DFT results

* rhombohedral Sc2N [R-3m, #166]: DFT-PBEsol transverse acoustic velocity v_T in polycrystalline form 3.637 km s⁻¹, θ_D^el 483.1 K
* orthorhombic PdPt3Ag4 [C222, #21]: EAM (force field) transverse acoustic velocity v_T in polycrystalline form 1.884 km s⁻¹, θ_D^el 254.7 K
* KRbZrClI3Br2 [P1]: PBE0 transverse acoustic velocity v_T in polycrystalline form 0.897 km s⁻¹, θ_D^el 86.74 K
* tetragonal KRb3Ag4Se4 [I4mm, #107]: PET-MAD-S 1.6 (machine-learned potential) transverse acoustic velocity v_T in polycrystalline form 1.591 km s⁻¹, θ_D^el 174.5 K
* monoclinic BaSr3AsSbBr2 [Pm, #6]: PET-MAD-S 1.6 (machine-learned potential) transverse acoustic velocity v_T in polycrystalline form 1.960 km s⁻¹, θ_D^el 195.0 K
* MgPb3S4 [C2/m]: DFT-PBEsol transverse acoustic velocity v_T in polycrystalline form 2.145 km s⁻¹, θ_D^el 247.6 K
* monoclinic Cu4SiGeS4Te2 [Cm, #8]: MACE-MPA-0 (machine-learned potential) transverse acoustic velocity v_T in polycrystalline form 2.196 km s⁻¹, θ_D^el 264.7 K
* tetragonal GdTi2Mn3 [P4/mmm, #123]: DFT-r2SCAN (remark: not the ground state; doubtful) transverse acoustic velocity v_T in polycrystalline form 2.354 km s⁻¹, θ_D^el 297.5 K